Calculated properties

germanium (100) surface (2×1) whose dimers each carry one hydrogen atom and one OH group, with all the groups on the same side of the row, Ti atom (in Cl3Ti; bonded to 3 Cl, and to O of the surface) of the adsorbed product of the step O-H* + TiCl4 → O-TiCl3* + HCl, adsorbed at an areal density of 0.78/nm²; r²SCAN ΔSCF on r²SCAN+rVV10 geometries (remark: not checked against measurements; the product may have lower forms; less sure for a transition metal in a compound); Ti 2p3/2 CLS in the initial-state approximation, relative to Ti bonded to 4 Cl in an isolated TiCl4 molecule: -0.98 eV
silicon (100) surface (2×1) whose dimers each carry one hydrogen atom and one OH group, with all the groups on the same side of the row, Ti atom (bonded to 4 Br, and to O of the surface) of intact adsorbed TiBr4, adsorbed at an areal density of 0.85/nm²; r²SCAN ΔSCF on r²SCAN+rVV10 geometries (remark: not checked against measurements; the surface is metastable, as it has a lower form; less sure for a transition metal in a compound); Ti 2p3/2 CLS in the initial-state approximation, relative to Ti bonded to 4 Br in an isolated TiBr4 molecule: -0.37 eV
hydroxylated (001) face of anatase-phase TiO2 bearing 4.7 terminal OH groups per square nanometer, Ti atom (in F3Ti; bonded to 3 F, and to 2 O of the surface) of the adsorbed product of the step O-H* + TiF4 → O-TiF3* + HF, adsorbed at an areal density of 0.78/nm²; r²SCAN ΔSCF on r²SCAN+rVV10 geometries (remark: not checked against measurements; the real surface's full reconstruction is left out; the product may have lower forms; less sure for a transition metal in a compound); Ti 2p3/2 CLS in the initial-state approximation, relative to Ti bonded to 4 F in an isolated TiF4 molecule: -0.94 eV